Simulation summary

r2SCAN+rVV10 gives Sb2OS2 in P-1, no. 2 an energy per unit area required to peel a layer from the bulk of 23.8 meV/Å², an exfoliation energy per atom of 99 meV atom⁻¹, a monolayer IP of 5.56 eV and an electron affinity E_EA of the free-standing monolayer of 3.33 eV.
r²SCAN gives a (011) slab of YB3O6 in Ibam, no. 72 (terminated by O over O and B) a Δz of surface O (positive away from the slab center) of 0.01 Å.